crystal  space group  functional  remark  formation enthalpy [eV per atom]
tetragonal CoAgAl₂  #123  DFT (r2SCAN)  doubtful: it includes the strain energy of another functional's geometry  -0.31